{"compound": "As for Ge in the film (site 3, with 1 Ti and 3 Si as neighbours) at a contact of amorphous Ti0.50(Si,Ge)0.50 on Si0.5Ge0.5, sample 7", "method": "a tunnelling model on HSE06 with spin–orbit coupling", "log₁₀[ρ_c/(Ω cm²)]": -8.92}